First-principles data

Calculations on CpH adsorbed on Al-terminated NiAl(100) with rev-vdW-DF2 yield a zero-point energy change on adsorption of 0 eV, a net Bader charge on the adsorbate of -2.53 e, a work function change on adsorption (one adsorbate per 1.0 nm²) of 0.10 eV and a highest harmonic wavenumber of the adsorbate of 2944 cm-1.

Calculations on a surface O atom (bonded to Ir, and to C and Ir of the adsorbate; 0.8 Å above the adsorbate-free surface's top heavy atom) beside intact adsorbed (1,3-cyclohexadiene)(methylcyclopentadienyl)iridium on (2×2)-O_fcc/Ir(111) at θ_O = 0.25 (θ = 0.98 nm⁻²) with r²SCAN ΔSCF on r²SCAN+rVV10 geometries (remark: its lab check passed, but had no case like this; partly dissociated, with a bond stretched by over 18%; a bond of the surface opens) yield a core-level O 1s binding energy (from the Fermi level, calibrated to one measured line) of 530.59 eV.

With HSE06, we obtain for the C interstitial near the SiO2/4H-SiC(1-100) interface (interface 2, 1.2 Å into a-SiO2, charge +2: bonded to 1 C + 3 Si, charge -2: bonded to 4 Si) (remark: one site in one model; shallow levels aren't counted; includes a wider rearrangement of the stack; its rebonding leaves an atom further out short of a bond; the defect moves or rebonds away from this site; its depth differs with its charge) a stable charge with the Fermi level at the VBM of 4H-SiC of 2 e and a stable charge with the Fermi level at the CBM of 4H-SiC of -1 e.

Calculations on the Ni(Ga) defect in monoclinic gallium(III) oxide (octahedral Ga site, +1 charge state, free-carrier scattering neglected, defect concentration 1×10²⁰ cm⁻³, directionally averaged) with r²SCAN + T-matrix and Boltzmann transport (remark: this method missed its lab check on dopants that give free carriers; the defect's scattering is probably a little low; the change in the bonds probably reaches beyond the atoms calculated) yield a lattice thermal conductivity at 300 K (free paths limited by boundaries to 20 nm) of 5.76 W/(m K), a lattice thermal conductivity at 300 K (free paths limited by boundaries to 100 nm) of 9.44 W/(m K) and a lattice thermal conductivity at 300 K (free paths limited by boundaries to 1000 nm) of 14.4 W/(m K).